Simulation summary

La₃NTe₃(20-1) in C2/m
functional: r2SCAN+rVV10
surface energy: 0.7 J/m²

H₃IK₅Sb in P4mm
functional: r2SCAN+rVV10
volume: 30 Å³ per atom

Al₂Be₂MnNiO₈ in P2₁/c
functional: r2SCAN+U
formation energy: -2.6 eV per atom

strontium scandium indium oxide Sr₂Sc₅In₃O₂ in I4/mmm
functional: r²SCAN
theoretical band gap: 0.0 eV